Calculated properties

An Al atom (bonded to 4 O at 1.75 to 1.80 Å; 1.6 Å from the defect's centre; 0.9 Å into the amorphous Al2O3 from the interface) at an O vacancy (charge +2; 1.0 Å into the amorphous Al2O3 from the interface) in a stack of amorphous HfO2 on amorphous Al2O3 was studied in HSE06 (remark: one small model of the interface; includes a wider rearrangement of the stack), where its IAO-derived net atomic charge q(Al) in the ground state equals 1.30 e.
Within HSE06, an Al atom (bonded to 5 O at 1.82 to 1.97 Å; 4.7 Å into the amorphous Al2O3 from the interface) in a stack of a-Al2O3 on a-InGa3Zn2O8 (remark: one small model of the interface) is found to have an IAO-derived net atomic charge q(Al) in the ground state of 1.31 e.
An Al atom (bonded to 4 O at 1.77 to 1.82 Å; 4.6 Å into the amorphous Al2O3 from the interface) in a stack of a-ZrO2 on a-Al2O3 was studied in HSE06 (remark: one small model of the interface), where its IAO-derived net atomic charge q(Al) in the ground state equals 1.39 e.
Within HSE06, an Al atom (bonded to 5 O at 1.86 to 1.96 Å; 2.5 Å into the amorphous Al2O3 from the interface) in a stack of a-Al2O3/β-Ga2O3(-201) (remark: one small model of the interface; the glass has partly ordered) is found to have an IAO-derived net atomic charge q(Al) in the ground state of 1.32 e.
An Al atom (bonded to 4 N at 1.90 Å; 1.0 Å into the Al0.25Ga0.75N from the interface at the N face (000-1) of GaN) in a stack of fully strained Al0.25Ga0.75N on (0001) GaN was studied in HSE06 (remark: one small model of the interface; the alloy is an ordered stand-in), where its IAO-derived net atomic charge q(Al) in the ground state equals 1.08 e.
Within HSE06, an Al atom (bonded to 4 O at 1.75 to 1.83 Å; 1.5 Å into the amorphous Al2O3 from the interface) in a stack of amorphous Al2O3 on amorphous InGaZn4O7 (remark: one small model of the interface) is found to have an IAO-derived net atomic charge q(Al) in the ground state of 1.29 e.
An Al atom (bonded to 4 As at 2.45 Å; 0.7 Å into the Al0.25Ga0.75As from the interface) in a stack of pseudomorphic Al0.25Ga0.75As on GaAs(001) was studied in HSE06 (remark: one small model of the interface; the alloy is an ordered stand-in), where its IAO-derived net atomic charge q(Al) in the ground state equals 0.31 e.
An Al atom (bonded to 1 H at 1.62 Å, 3 O at 1.77 to 2.10 Å and 1 Si at 2.43 Å; bonded to the added H; 2.1 Å into the amorphous Al2O3 from the interface) at an O vacancy with added H (charge -1; 1.2 Å into the amorphous Al2O3 from the interface) in a stack of a-Al2O3 on a-SiO2 was studied in HSE06 (remark: one small model of the interface; atoms move off their sites), where its IAO-derived net atomic charge q(Al) in the ground state equals 0.91 e.
Within HSE06, an Al atom (bonded to 3 O at 1.80 to 1.82 Å and 1 As at 2.41 Å; 0.9 Å into the amorphous Al2O3 from the interface) in a stack of Al2O3 on arsenic-terminated (001) GaAs (remark: one small model of the interface) is found to have an IAO-derived net atomic charge q(Al) in the ground state of 1.08 e.
An Al atom (bonded to 5 O at 1.85 to 1.92 Å; 0.8 Å into the amorphous Al2O3 from the interface) in a stack of a-Al2O3/ZnO(11-20) heterostructure was studied in HSE06 (remark: one small model of the interface), where its IAO-derived net atomic charge q(Al) in the ground state equals 1.23 e.
An Al atom (bonded to 2 N at 1.79 to 1.85 Å and 3 O at 1.82 to 1.99 Å; 1.3 Å into the amorphous Al2O3 from the interface) in a stack of a-Al2O3 on a-Si3N4 was studied in HSE06 (remark: one small model of the interface), where its IAO-derived net atomic charge q(Al) in the ground state equals 1.19 e.
An Al atom (bonded to 4 O at 1.70 to 1.78 Å; 4.8 Å into the amorphous Al2O3 from the interface at the N face (000-1) of GaN) in a stack of Al2O3/GaN(0001) was studied in HSE06 (remark: one small model of the interface; the glass has partly ordered), where its IAO-derived net atomic charge q(Al) in the ground state equals 1.37 e.
An Al atom (bonded to 4 O at 1.75 to 1.86 Å; 1.1 Å into the amorphous Al2O3 from the interface) in a stack of Al2O3 on In0.5Ga0.5As(001) (cation-term.) was studied in HSE06 (remark: one small model of the interface; the alloy is an ordered stand-in), where its IAO-derived net atomic charge q(Al) in the ground state equals 1.33 e.
An Al atom (bonded to 5 O at 1.76 to 2.09 Å; 0.3 Å into the amorphous In3GaZn2O8 from the interface) in a stack of a-Al2O3 on a-In3GaZn2O8 was studied in HSE06 (remark: one small model of the interface), where its IAO-derived net atomic charge q(Al) in the ground state equals 1.27 e.
Within HSE06, an Al atom (bonded to 5 O at 1.80 to 1.96 Å; 0.1 Å into the amorphous Al2O3 from the interface) in a stack of a-Al2O3 on a-InGaZnO4 (remark: one small model of the interface) is found to have an IAO-derived net atomic charge q(Al) in the ground state of 1.23 e.
Within HSE06 on HSE06+D3(BJ) geometries, an Al atom (bonded to 5 O at 1.80 to 1.94 Å; 5.2 Å into the amorphous Al2O3 from the interface) in a stack of a-Al2O3/SnO(001) heterostructure (remark: one small model of the interface) is found to have an IAO-derived net atomic charge q(Al) in the ground state of 1.34 e.
Within HSE06, an Al atom (bonded to 5 O at 1.74 to 1.97 Å; 2.8 Å into the amorphous Al2O3 from the interface) in a stack of Al2O3 on gallium-terminated (001) GaSb (remark: one small model of the interface) is found to have an IAO-derived net atomic charge q(Al) in the ground state of 1.28 e.
Within HSE06, an Al atom (bonded to 1 O at 1.75 Å and 3 N at 1.90 to 1.93 Å; 0.8 Å into the Al0.25Ga0.75N from the interface at the metal face (0001) of Al0.25Ga0.75N) in a stack of SiO2/Al0.25Ga0.75N stack with interfaces on the polar Al0.25Ga0.75N faces (remark: one small model of the interface) is found to have an IAO-derived net atomic charge q(Al) in the ground state of 1.17 e.
An Al atom (bonded to 5 O at 1.80 to 1.91 Å; 3.9 Å into the amorphous Al2O3 from the interface) in a stack of orthorhombic Hf0.5Zr0.5O2(100) film on an amorphous Al2O3 substrate was studied in HSE06 (remark: one small model of the interface; the alloy is an ordered stand-in), where its IAO-derived net atomic charge q(Al) in the ground state equals 1.33 e.
An Al atom (bonded to 4 N at 1.85 to 1.92 Å; 0.8 Å into the Al0.25Ga0.75N from the interface at the metal face (0001) of Al0.25Ga0.75N) in a stack of Si3N4/Al0.25Ga0.75N stack with interfaces on the polar Al0.25Ga0.75N faces was studied in HSE06 (remark: one small model of the interface), where its IAO-derived net atomic charge q(Al) in the ground state equals 1.08 e.
An Al atom (bonded to 5 O at 1.72 to 2.12 Å; 5.0 Å into the amorphous Al2O3 from the interface) in a stack of amorphous Al2O3 film on a monolayer of WSe2 was studied in HSE06 on HSE06+D3(BJ) geometries (remark: one small model of the interface), where its IAO-derived net atomic charge q(Al) in the ground state equals 1.34 e.
Within HSE06, an Al atom (bonded to 5 O at 1.79 to 1.89 Å; 2.9 Å into the amorphous Al2O3 from the interface) in a stack of Al2O3 on indium-terminated (001) InAs (remark: one small model of the interface) is found to have an IAO-derived net atomic charge q(Al) in the ground state of 1.31 e.
Within HSE06 on HSE06+D3(BJ) geometries, an Al atom (bonded to 1 F at 1.66 Å and 3 O at 1.74 to 1.81 Å; bonded to the added F; 1.9 Å into the amorphous Al2O3 from the interface) at an O dangling bond (backed by one Al) with F in place of the O (charge 0; 0.8 Å into the amorphous Al2O3 from the interface) in a stack of amorphous Al2O3 on monolayer MoS2 (remark: one small model of the interface) is found to have an IAO-derived net atomic charge q(Al) in the ground state of 1.43 e.
Within HSE06, an Al atom (bonded to 3 N at 1.88 to 1.91 Å; 1.9 Å from the defect's centre; 6.0 Å into the Al0.25Ga0.75N from the interface at the Ga face (0001) of Al0.25Ga0.75N) at an N vacancy (charge 0; spin moment 1 μB; 6.1 Å into the Al0.25Ga0.75N from the interface at the N face (000-1) of Al0.25Ga0.75N) in a stack of Al2O3/Al0.25Ga0.75N(0001) (remark: one small model of the interface; the glass has partly ordered) is found to have an IAO-derived net atomic charge q(Al) in the ground state of 0.92 e.